Compound, Space group, Case, Method, Result
(11-20) Co1 Pd1 Pt2 surface, R-3m, 5.4 Å thick film, WC, electronic DOS in a window of about ±0.2 eV centered on the Fermi energy 1.364 states/eV per atom; spin polarization near E_F -22.45 %; maximum site-projected spin moment 2.134 Bohr magnetons
(110) Mg1 Te3 Zn2 surface, Cmc2_1, 12.8 Å thick film, N12, valence band maximum below the vacuum level 5.2 eV
Pb2 S2 Sn1 Te1, P3m1, "neutral tellurium antisite on the lead site (TePb) (site 2 of 4), supercell of 36 atoms", HSE12s, calculated widest gap in the density of states around E_F 0.581 eV; calculated highest occupied to lowest unoccupied eigenvalue gap 0.581 eV
(11-20) As2 Ca2 Ra1 surface, P-3m1, 4.9 Å thick film, DFT-PBEsol, surface energy 0.6 J/m²